First-principles data

crystal & method & remark & result \\
\hline
dissociation of adsorbed AlClI into AlCl* and I* on Al-terminated Al$_{3}$Ta(110) & rev-vdW-DF2 & this method puts whole depositions too far uphill & reaction energy with each species adsorbed separately 0.42 eV \\
SiBr3N(CH3)2 adsorbed on Si-terminated NbSi2(10-12) & optB88-vdW//rev-vdW-DF2 & the same calculation in rev-vdW-DF2 missed its lab check & binding energy to the surface (negative if bound) -0.86 eV; formation energy against CH$_{4}$(g), NH$_{3}$(g), SiH$_{4}$(g), HBr(g) and H$_{2}$(g) -1.93 eV \\